Crystal & Symmetry & System & Functional & Remark & Result \\
\hline
P-substituted GaN (P63mc, N-site dopant fraction 2.78%, dopant concentration 1.2×10²¹ cm⁻³) & - & periodic neutral impurities, r2SCAN lattice of the undoped host, spin-orbit coupling neglected & LAK on r2SCAN geometries & not checked against measurements & doping-induced valence band edge shift (aligned at the host cores) 0.299 eV; VBM spectral weight 55 %; fraction of the valence band edge state on phosphorus 18 %; shift of the conduction band minimum on doping, referenced to the host atomic cores 0.080 eV; Bloch spectral weight of the CB edge 96 %; projection of the CBM state onto P 0.9 % \\
CoCl$_2$* dissociation to CoCl* and Cl* on the Co/Si-terminated CoSi(100) surface with 13.7 preadsorbed Si atoms per nm² & - & 1.17 nm² surface supercell & RPBE//rev-vdW-DF2 & this method puts whole depositions too far uphill; it may split as it lands; the surface itself rearranges; the layer rearranges into a higher form than its reference, and a lower one may exist & reaction energy relative to isolated adsorbed species, without coadsorbate interactions -1.13 eV \\
an extra Mg atom in amorphous ZrB2 & - & relaxed from the largest voids, mean over sites & r²SCAN & a learned potential made the glass & Bader partial charge of magnesium at the transition state of the lowest-activation-energy hop 1.47 e; Bader volume of Mg at the transition state of the easiest hop 5.9 Å3; magnetic moment of Mg at the easiest hop's saddle 0 μB; minimum Mg–neighbour separation at the saddle point of the most facile hop 2.16 Å \\
monoclinic HfO$_2$ & P2$_1$/c, #14 & F–Nb defect pair ($\mathrm{F_{O}}$–$\mathrm{Nb_{Hf}}$), charge +1, spin 1/2, on the O site with 3 Hf at a mean 2.08 Å, about C1 symmetry, nucleus: Hf with 7 O at 2.04 to 2.25 Å, 3.56 Å from the atom with the most spin & HSE06 & - & spin density integrated over the atom's Voronoi cell 0.003 electrons; integrated d spin density inside the atomic PAW sphere 0.003 electrons \\
polar Pca2₁ phase of Hf$_{0.5}$Zr$_{0.5}$O$_2$ with 6.25 cat.% Mg and compensating vacancies on 3.12% of O sites & - & (001)-oriented film at -2% epitaxial strain, biaxial, one Hf$_{15}$Zr$_{15}$Mg$_2$O$_{62}$ special quasirandom structure, uniform switching through the t-phase & PBEsol & not checked against measurements & ferroelectric switching barrier 27.8 meV per formula unit; end-point energy difference of the switching path (final minus initial) at fixed dopant arrangement 9.9 meV per formula unit; c-axis spontaneous polarization, half the polarization change on switching 50.0 μC/cm2 \\
hydrogen-terminated Ge(001)-2×1 surface & - & reaction GaCH3(g) + H* → GaH(CH3)* (insertion in a surface bond) at a surface Sn atom next to Ge, surface cell area 2.56 nm² & HSE06-D3(BJ)//r2SCAN+rVV10 with a ωB97M-V cluster correction & not checked against measurements & energy barrier measured from the adsorbed state 0.93 eV; saddle-point energy relative to the separated reactants 0.55 eV; backward reaction barrier 2.02 eV \\
bixbyite-phase Y$_2$O$_3$(111) after hydroxylation, with 3.1 OH/nm² in bridging positions & - & surface Y atom (bonded to 5 O, and to Cl of the adsorbate; 1.2 Å below the adsorbate-free surface's top heavy atom) beside reacted HfCl4 (split into Cl3Hf (on O and Y) and Cl (on Y)), θ = 0.52 nm⁻² & PBEsol ΔSCF on r2SCAN+rVV10 geometries & its lab check passed, but had no case like this; its calibration, in a metal, may not carry over; other products may be lower; less sure for a transition metal in a compound & Y 3d5/2 core ionization energy (relative to the vacuum level of the surface with no adsorbate, calibrated using one experimental peak) 159.94 eV \\
amorphous In-Ga mixed oxide with a molar In-to-Ga ratio of 3:1 & - & O atom (of those within 4 Å) whose 1s level changes most at an O vacancy holding one H (charge +1) & LAK on r2SCAN geometries & such values missed their lab check; a learned potential made the glass; some sites aren't minima in HSE06; some sites include a lasting rearrangement of the glass & average magnitude of C_Q = e²qQ/h for ¹⁷O across 24 sites 3.16 MHz; smallest absolute ¹⁷O quadrupole coupling constant C_Q among 24 sites 0.87 MHz; ¹⁷O NMR quadrupolar coupling magnitude abs(C_Q), highest of 24 sites 6.37 MHz; spread (1 s.d.) in the absolute value of the nuclear quadrupole coupling constant C_Q of ¹⁷O among 24 sites 1.50 MHz; 4-site mean of the magnitude of C_Q = eQV_zz/h for O-17 bound to 2 In and 1 Ga 4.43 MHz; ¹⁷O NQCC magnitude abs(C_Q), averaged over the 4 sites where it is bonded to 3 In 4.79 MHz \\
TiAl & P4/mmm, #123 & freestanding (111) thin film (t = 1.39 nm), hkl and uvw in the 4-atom cell basis, number of atomic layers = 6, temperature 300 K, transport direction [1-10] & r²SCAN & not checked against measurements; a lower magnetic state may have been missed; magnetic here, unlike the bulk, perhaps spuriously & G$_{ball}$/W (ΔE$_F$ = -0.2 eV) 9.82 G₀/nm; G$_{ball}$/W (ΔE$_F$ = -0.1 eV) 9.08 G₀/nm; G$_{ball}$/W (ΔE$_F$ = +0.1 eV) 9.08 G₀/nm; G$_{ball}$/W (ΔE$_F$ = +0.2 eV) 8.52 G₀/nm \\
amorphous Ga-Zn mixed oxide with a molar Ga-to-Zn ratio of 1:5 & - & Zn atom (bonded to 4 O; 3.64 Å from the defect) at interstitial H (charge -1; as H on metal; nearest metals Zn at 1.6 Å, Zn at 1.7 Å, Zn at 3.1 Å, Zn at 3.5 Å and Ga at 3.5 Å) & r²SCAN & such values missed their lab check; a learned potential made the glass; usually not the lowest form at this charge; includes a lasting rearrangement of the glass & nuclear quadrupole coupling constant C_Q of ⁶⁷Zn -15.1 MHz; η$_Q$ 0.81 \\
4H-SiC & - & O–F defect pair ($\mathrm{O_{C}}$–$\mathrm{F_{i}}$), 4H polytype, charge 0, Cs symmetry, atom: the defect's O, with 2 Si as neighbours & r²SCAN & may depend on the cell's size and k-points & highest local vibrational mode (LVM) frequency with only this atom allowed to move 940 cm⁻¹; second-highest vibrational wavenumber from the single-atom partial Hessian (all other atoms frozen) 560 cm⁻¹; lowest principal Einstein frequency of the atom with the rest of the lattice held fixed 313 cm⁻¹ \\
a free-standing (101) film of 7 cation layers cut from polar orthorhombic (Pca21) Hf0.5Zr0.5O2 & - & polar axis c, Hf and Zr in alternate planes, bare & r2SCAN+rVV10 & not checked against measurements; it may have no barrier to the lower form; only metastable & vacuum level offset ΔE$_{vac}$ (positive polar face minus negative polar face) -1.91 eV \\